DFT results

Within SevenNet-0 (machine-learned potential), Ca2Mg2OF6 (Pmmn) (remark: doubtful: the cell and its end members may not have kept one structure) is found to have an energy of mixing from Mg4OF6 and Ca4OF6 in the P42/nmc structure of 29.14 meV/atom.